First-principles data

interstitial C near SiO₂ on the (0001) and (000-1) faces of 4H-SiC, 2.1 Å into the amorphous SiO2 from interface 1, the Si face, (0001), of 4H-SiC against SiO2, bonded to 1 O at charge +2, bonded to 1 H + 1 O + 1 Si at charge -1
functional: HISS
remark: one site in one model; shallow levels aren't counted; its rebonding leaves an atom further out short of a bond; the defect moves or rebonds away from this site; its depth differs with its charge
stable charge with the Fermi level at the CBM of 4H-SiC: 0.00 e